| compound | case | functional | remark | result |
|---|---|---|---|---|
| AlMe2Cl adsorbed on α-cristobalite SiO2(101) with 2.4 OSiMe3 and 2.4 OH per nm² | intact molecule, surface coverage 0.61 nm^-2 | RPA@PBEsol//r2SCAN+rVV10 | not checked against measurements; distant slab atoms move, so it may depend on the cell's size; one of several forms of this termination; counts from the monomer, though the vapour can be largely dimers | E_ads (negative for stable adsorption) -0.90 eV |
| hydroxylated monoclinic HfO₂(1̄11) with 2.3 terminal OH, 2.3 bridging OH and 2.3 H₂O per nm², with NH₂ adsorbed | intact molecule, surface coverage 0.76 nm^-2 | r2SCAN+rVV10 | not checked against measurements | E_ads (negative for stable adsorption) -1.08 eV |
| CF₃COOH adsorbed at the fluorinated (0001) face of α-Al₂O₃, 15.3 bridging F per square nanometre | intact molecule, surface coverage 0.73 nm^-2 | RPBE-D3//r2SCAN+rVV10 | not checked against measurements | E_ads (negative for stable adsorption) -0.25 eV |
| SF₆/RuAl(110) adsorption system with a bare substrate | intact molecule, surface coverage 1.00 nm^-2 | r2SCAN+rVV10 | this method missed its lab check; at best metastable, as a reacted form is lower in r2SCAN+rVV10 | E_ads (negative for stable adsorption) -0.28 eV |
| HBr on the bare copper (100) surface | intact molecule, surface coverage 0.99 nm^-2 | vdW-DF2 | the same calculation in r2SCAN+rVV10 missed its lab check; at best metastable, as a reacted form is lower in r2SCAN+rVV10 | E_ads (negative for stable adsorption) -0.19 eV |
| SiH₄/IrO₂(110) adsorption system with a bare substrate | intact molecule, surface coverage 0.83 nm^-2 | rev-vdW-DF2 | the same calculation in r2SCAN+rVV10 missed its lab check; the thin slab distorts; at best metastable, as a reacted form is lower in r2SCAN+rVV10 | E_ads (negative for stable adsorption) -1.43 eV |
| atomic Cl adsorbed on bare diamond(100), with symmetric dimers (2×1) | adsorbate loading of 0.99 per nm² | HSE06-D3//r2SCAN+rVV10 | the same calculation in r2SCAN+rVV10 missed its lab check | E_ads (negative for stable adsorption) -3.24 eV; adsorption energy using one-half the total energy of free Cl₂ as the zero -1.92 eV |
| TaH3Cp2 adsorbed on Si-terminated TaSi2(10-12) | - | RPBE//rev-vdW-DF2 | the same calculation in rev-vdW-DF2 missed its lab check | adsorption energy (negative values indicate binding) -0.03 eV; formation energy, ΔE_form, using solid Ta, CH₄ gas and H₂ gas as references 12.29 eV |